PBE run on CrTiN2 (P63/mmc) finished: density = 5.736 g/cm³, mean distance to the nearest neighbour = 2.084 Å, lattice constant a = 2.873 Å, lattice constant c = 10.36 Å, mean distance from the Ti site to its 6 nearest neighbours = 2.147 Å
revPBE run on MgZn2Te3 (P3m1, No. 156) finished: computed smallest direct gap = 1.538 eV